Simulation summary

## bare InP(110), surface In atom (bonded to 3 P, and to O of the adsorbate; 0.2 Å below the adsorbate-free surface's top heavy atom) beside the adsorbed product of the step MeOH → OMe* + H* (MeOH dissociates at a bond to H), coverage 0.68 per nm²
PBEsol ΔSCF on r2SCAN+rVV10 geometries results
remark: its lab check passed, but had no case like this; its calibration, in a metal, may not carry over; the product may have lower forms
core-level In 3d5/2 binding energy (from the vacuum level of the adsorbate-free surface, calibrated to one measured line): 448.83 eV

## amorphous In2O3, O atom (neighbours In at 2.13 Å (which has 6 O), In at 2.19 Å (6 O), In at 2.25 Å (6 O), In at 2.28 Å (6 O)), defect-free, quenched sample 7, 1 eV broadening, energy scale calibrated to ZnO's measured peak
LAK with a full core hole on r2SCAN geometries results
remark: not checked against measurements; a learned potential made the glass
peak cross-section of the O K-edge absorption (1st of 2 peaks): 0.91 Mb
peak cross-section of the O K-edge absorption (2nd of 2 peaks): 1.09 Mb